DFT results

The tellurium–vacancy pair in Si (silicon) (charge -1, spin 1/2, about Cs symmetry, nucleus: Si with 3 Si at 2.36 to 2.40 Å, with the most spin, mean of 2 alike) was studied in DD-PBE0 on HSE06 geometries (remark: the isotropic part lacks core polarization), where its isotropic ²⁹Si hyperfine coupling a equals -307 MHz and its axial ²⁹Si hyperfine coupling b (A∥ = a + 2b) equals -21.3 MHz.